Calculated properties

Calculations on the elementary step CCHC(CHC)CHC* + * → CCHCCHC* + CHC* on Ni(111) with RPBE//rev-vdW-DF2 yield an intrinsic activation energy of the surface step, from the adsorbed reactant of 1.29 eV.
Calculations on an N vacancy near the interface of Al2SiO5 on GaN(0001) (1.5 Å into the GaN from interface 1, the Ga face, (0001), of GaN against Al2SiO5, total charge +2, reaction: H in the N vacancy → the vacancy + H on a nearby anion) with r²SCAN + transition-state theory with a kT/h prefactor (remark: one path at one site in one model; not checked against measurements) yield a log10 kf (kf in s⁻¹, ZPE-corrected) at 125 °C of -12.9, a log10 kf (kf in s⁻¹, ZPE-corrected) at 400 °C of -2.1, a decadic logarithm of the ZPVE-corrected rate constant of the reverse reaction in s⁻¹ at 125 °C of -0.8 and a decadic logarithm of the ZPVE-corrected rate constant of the reverse reaction in s⁻¹ at 400 °C of 5.0.
Calculations on a surface Hf atom (bonded to 7 O, and to F of the adsorbate; 3.7 Å below the adsorbate-free surface's top heavy atom) beside intact adsorbed ClF3 on a-HfO2 (6.7 OH/nm²) (coverage = 0.84/nm2) with r²SCAN on r²SCAN+rVV10 geometries (remark: one small patch, and a learned potential made the glass; at best metastable, as a reacted form is lower) yield an atoms-in-molecules (AIM) charge on Hf in the ground state of 2.67 e and a q_Bader(Hf) with the core hole (hole charge included) of 2.81 e.
Calculations on bis(tert-butylimido)bis(dimethylamido)molybdenum adsorbed on a full inhibitor layer of aniline (bound by aniline → C6H6N* + ½ H2; 2.6 per nm²) on bare Mo(110) (1.54 nm² cell) with transition-state theory on rev-vdW-DF2//r²SCAN+rVV10 (remark: not checked against measurements; with estimated vibrations) yield a log10 k_des (k_des in s⁻¹) for desorption of the intact molecule at 150 °C of 11.9.
With r2SCAN, we obtain for an H atom (neighbours Zn at 1.78 Å (which has 3 O), In at 1.93 Å (4 O), In at 2.17 Å (5 O); nearest O at 2.75 and 2.77 Å) at an O vacancy holding two H (charge 0; as two H on metals; the missing O was bonded to 2 In and 2 Zn; nearest metals Zn at 1.9 Å, In at 2.1 Å, In at 2.2 Å, Zn at 3.0 Å and Zn at 3.3 Å) in indium zinc oxide (amorphous, 1 In per 2 Zn) (remark: such values missed their lab check, which had only other elements; a learned potential made the glass) a quadrupolar coupling C_Q(²H) of 0.041 MHz and a ηQ of 0.84.
Calculations on the fragmentation of gaseous Cr(OH)2 into Cr(OH) and OH⁻ upon electron capture with ωB97M-V//ωB97X-D3(BJ) (remark: not checked against measurements) yield a thermochemical threshold at 0 K of 2.39 eV.
Calculations on SiCl4 adsorbate on OCH3-modified α-cristobalite SiO2(101) (OCH3: 4.9 nm⁻²) (molecularly adsorbed at 0.61 per nm²) with r²SCAN+rVV10 (remark: distant slab atoms move, so it may depend on the cell's size; at best metastable, as a reacted form is lower in r2SCAN+rVV10) yield a q_ads (Bader, net) of 0.01 e and an adsorbate-induced shift of the vacuum level of 0.29 eV.
With ωB97X-D3(BJ), we obtain for gaseous W(OMe)2⁺ (quartet, cation of: dimethoxotungsten) a W(center)–O(ligand) distance of 1.801 Å and an O–W–O angle of 179 deg.